Simulation summary

compound & functional & remark & result \\
\hline
Na(110)/B-terminated aluminium diboride-structured MgB2(10−14) & r²SCAN+rVV10 & - & interface separation energy 1.20 J m⁻²; effective work of adhesion min(W_sep, 2γ_metal) 0.53 J m⁻²; contact angle θ 0 °; interface distance d_int 1.38 Å \\
ilmenite-type CaSnO3(0001) with a tetragonal YSi2(001) overlayer & r²SCAN+rVV10 & this method failed a lab check: work of separation & work of separation per unit area 0.66 J m⁻² \\
rhombohedral As(0001)/tetragonal ZnSnAs2(101) interface & r²SCAN+rVV10 with HSE06 band edges & this method failed a lab check: a barrier's change between two metals on one substrate & Schottky barrier to the conduction band 0.14 eV; Schottky barrier to the valence band 0.50 eV \\
Ag(111)/ruthenium diboride-structured RuB2(110) & r²SCAN+rVV10 & - & interface separation energy 2.47 J m⁻²; effective work of adhesion min(W_sep, 2γ_metal) 2.47 J m⁻²; contact angle θ 7 °; interface distance d_int 2.05 Å \\
NiSi on β-Ga2O3(100) & r²SCAN with HSE06 band edges & this method failed its lab check & Schottky barrier to the conduction band 0.11 eV; Schottky barrier to the valence band 4.07 eV \\
perovskite GdScO3(100)/β-Ba2TiO4(10-1) interface & r²SCAN+rVV10 with HSE06 band edges & 4f levels left out & valence band offset of GdScO3 with respect to Ba2TiO4 0.21 eV; conduction band offset of GdScO3 with respect to Ba2TiO4 0.73 eV \\
orthorhombic YF3(010) with a hexagonal WC(10-10) overlayer & r²SCAN+rVV10 & this method failed a lab check: work of separation & work of separation per unit area 0.33 J m⁻² \\
monoclinic ZnWO4(110) with a cubic C(100) overlayer & r²SCAN+rVV10 & - & work of separation per unit area 1.60 J m⁻²; shortest nearest-neighbour distance across the interface 1.43 Å; interfacial dipole -0.44 eV \\
crystalline Hf3AlN4 on amorphous ZrO2 with 7 O/nm² between them & r2SCAN & a learned potential made the glass; this method failed its lab check & effective metal work function 3.854 eV \\
tetragonal SrTiN2(001) with a cubic Ge(100) overlayer & r²SCAN+rVV10 & - & work of separation per unit area 1.83 J m⁻²; shortest nearest-neighbour distance across the interface 2.01 Å; interfacial dipole 3.47 eV \\
trigonal HfS2(0001) with a D022 NbGa3(001) overlayer & r²SCAN+rVV10 & - & shortest nearest-neighbour distance across the interface 2.51 Å; interfacial dipole -0.72 eV \\
tetragonal AgInSe2(110)/tetragonal AgInS2(110) interface, fit 2 & r²SCAN+rVV10 & not checked against measurements & valence band offset of AgInSe2 with respect to AgInS2 0.40 eV; conduction band offset of AgInSe2 with respect to AgInS2 -0.04 eV \\
rhombohedral RbLuO2(0001)/rhombohedral InSe(0001) interface & r²SCAN+rVV10 with HSE06 band edges & - & valence band offset of RbLuO2 with respect to InSe 0.68 eV; conduction band offset of RbLuO2 with respect to InSe 4.72 eV \\
HfSi2/Si(111) metal-semiconductor junction, with interfacial Te & r2SCAN & - & γ_int 1.22 J m⁻² \\
a-Ta0.8Si0.2O2.4/4H-SiC stack & dielectric-dependent PBE0 & a learned potential made the glass & calculated insulator band gap 6.054 eV \\
a-Zr0.8Si0.2O2/4H-SiC stack & r²SCAN with hybrid band edges & a learned potential made the glass; this method failed a lab check: barrier for electrons & conduction-band offset ΔEc (barrier for electrons) 0.823 eV \\